DFT results

Task: estimate the r²SCAN result for Pd2Pt5Al (space group Pbam).
Answer: electron occupation of the 4d subshell per palladium atom 9.2, centre of gravity of the occupied Pd 4d states with respect to the Fermi energy -3.06 eV, electron occupation of the 5d subshell per platinum atom 9.0, centre of gravity of the occupied Pt 5d states with respect to the Fermi energy -3.27 eV, electron occupation of the 3p subshell per aluminum atom 2.1 and centre of gravity of the occupied Al 3p states with respect to the Fermi energy -4.65 eV

Q: What does r2SCAN+U+rVV10 give for Cs2CaCoCl6 (space group Fm-3m)?
A: The CBM effective mass is 37.00 m_0.

Task: estimate the r²SCAN result for UO2Cl2 (space group Pnma).
Answer: single-crystal elastic constant C44 20.3 GPa, single-crystal elastic constant C55 21.5 GPa and single-crystal elastic constant C66 11.1 GPa

Q: What does r²SCAN give for BaLaRu2Ge2 (space group P4mm)?
A: The bulk modulus B is 42 GPa.

Task: estimate the r²SCAN result for ordered W0.75Mo0.25 (space group Cm).
Answer: single-crystal elastic constant C46 0.0 GPa

Task: estimate the r²SCAN result for K4BaPu3O12 (space group Im-3m).
Answer: conduction-band density-of-states effective mass 10 m_0, NC (300 K) 8.1e+20 per cm³, CB1–CB2 separation within the CBM spin channel 0.00 eV, energy of the opposite-spin conduction band minimum above the CBM 1.08 eV, effective mass (holes) 1.4 m_0 and valence band DOS mass 1.3 m_0

Task: estimate the r²SCAN result for Sr8Cr3N8 (space group C2/m).
Answer: conduction-band density-of-states effective mass 7.6 m_0, NC (300 K) 5.2e+20 per cm³, CB1–CB2 separation within the CBM spin channel 0.00 eV, effective mass (holes) 2.7 m_0, valence band DOS mass 2.2 m_0 and effective density of states in the valence band at room temperature 8.3e+19 per cm³

Task: estimate the r2SCAN+rVV10 result for C8H5NO2 (space group P-1).
Answer: bulk modulus B 16 GPa

Task: estimate the r²SCAN result for La2Rh4IrB4 (space group Fmmm).
Answer: volume per atom 14.3 Å3/atom

Q: What does r²SCAN give for Sr2Ag4InAl3 (space group P-4m2)?
A: The Im ε_inter at ħω = 0.5 eV is 88, the Im ε_inter at ħω = 0.75 eV is 46, the Im ε_inter at ħω = 1 eV is 26, the Im ε_inter at ħω = 1.25 eV is 23, the Im ε_inter at ħω = 1.5 eV is 19 and the Im ε_inter at ħω = 2 eV is 12.

Q: What does r²SCAN give for ZrIrIn (space group P-62m)?
A: The unsigned quadrupole coupling constant (QCC) of In is 188 MHz and the highest-frequency In NQR line is 31.1 MHz.

Q: What does r²SCAN give for Ca3RhIn3Ge2 (space group P-62m)?
A: The electron occupation of the 4d subshell per rhodium atom is 8.6, the centre of gravity of the occupied Rh 4d states with respect to the Fermi energy is -1.78 eV, the electron occupation of the 5s subshell per indium atom is 1.2, the centre of gravity of the occupied In 5s states with respect to the Fermi energy is -5.68 eV, the electron occupation of the 5p subshell per indium atom is 2.3 and the centre of gravity of the occupied In 5p states with respect to the Fermi energy is -2.81 eV.

Task: estimate the r²SCAN result for Sc3Ag2Al (space group Cmmm).
Answer: Im ε_inter at ħω = 0.5 eV 44, Im ε_inter at ħω = 0.75 eV 29, Im ε_inter at ħω = 1 eV 19, Im ε_inter at ħω = 1.25 eV 18, Im ε_inter at ħω = 1.5 eV 18 and Im ε_inter at ħω = 2 eV 14

Task: estimate the r²SCAN result for Pt2Au3Zn4 (space group C2/m).
Answer: CIELAB lightness 84, colour parameter a* 0.00, b* (CIELAB color) 17 and colour coordinate C* (CIELAB) 17

Q: What does r²SCAN give for BaNiGa (space group P21/c)?
A: The mean ε2 over 800–2500 nm (interband only, no Drude term) is 27.

Task: estimate the r2SCAN+rVV10 result for RaBi2O4 (space group C2/m).
Answer: electron occupation of the 6s subshell per bismuth atom 1.6, VBM-referenced center of mass of the occupied Bi 6s partial DOS -8.15 eV, electron occupation of the 6p subshell per bismuth atom 1.6, VBM-referenced center of mass of the occupied Bi 6p partial DOS -2.79 eV, electron occupation of the 2p subshell per oxygen atom 5.1 and VBM-referenced center of mass of the occupied O 2p partial DOS -1.73 eV

Q: What does r²SCAN give for Sr2Au6ZnAl (space group C2/m)?
A: The Fermi-level density of states is 0.36 per eV per atom.

Task: estimate the r2SCAN+U+rVV10 result for KYVBr6 (space group P-31c).
Answer: ab-plane hole mass 27 m_0 and hole effective mass along the c axis 23 m_0

Task: estimate the r²SCAN result for SrCoN3 (space group C2/m) (remark: With all its spins parallel, the crystal lies 80 meV per spin above this order in r2SCAN, which is far less than in the model. So its spins don't follow the model, and none of these values can be relied on).
Answer: mean-field transition temperature TMF 952 K, paramagnetic Curie–Weiss temperature -1000 K, magnon bandwidth W 281 meV, highest magnon speed 120 km/s and min. magnon speed 9.1 km/s

Q: What does r²SCAN give for CaZrPt2 (space group P4/mmm) (remark: metallic, and in good metals electrons carry most of the heat)?
A: The κel at room temperature from the Wiedemann–Franz relation is 39 W/mK, the Pugh's ratio B/G is 2.52, the compressional wave velocity is 3.82 km/s, the shear wave velocity is 1.94 km/s, the average elastic wave velocity vm is 2.18 km/s, the ΘD is 238 K and the κ_min is 0.58 W/mK.

Task: estimate the r2SCAN+U result for LiNbO3-type MnSnO3.
Answer: mean Mn spin magnetic moment including the spin polarization it induces 5 μ_B

Q: What does r²SCAN give for CaMgInSn (space group Pmmm)?
A: The electron occupation of the 5p subshell per tin atom is 3.4 and the centre of gravity of the occupied Sn 5p states with respect to the Fermi energy is -2.31 eV.

Task: estimate the r2SCAN+rVV10 result for Na2SrCeTe4 (space group P2/m).
Answer: effective mass of holes in a direction inclined at 2° to [101] 0.83 m_0, mh* along b 2.2 m_0 and effective mass of holes in a direction inclined at 3° to [10−1] 3.7 m_0

Q: What does r²SCAN give for Zr3ZnAl3Ge2 (space group P-62m)?
A: The electron occupation of the 4s subshell per germanium atom is 1.2, the centre of gravity of the occupied Ge 4s states with respect to the Fermi energy is -9.99 eV, the electron occupation of the 4p subshell per germanium atom is 3.0 and the centre of gravity of the occupied Ge 4p states with respect to the Fermi energy is -3.97 eV.